First-principles data

| Crystal | Space group | Method | Mean atoms-in-molecules (AIM) basin volume for Na [Å^3] | Mean atoms-in-molecules (AIM) basin volume for Sr [Å^3] | Mean atoms-in-molecules (AIM) basin volume for Br [Å^3] |
|---|---|---|---|---|---|
| Na4SrBr6 | Cmcm, orthorhombic | r²SCAN+rVV10 | 9.4 | 19.7 | 40.6 |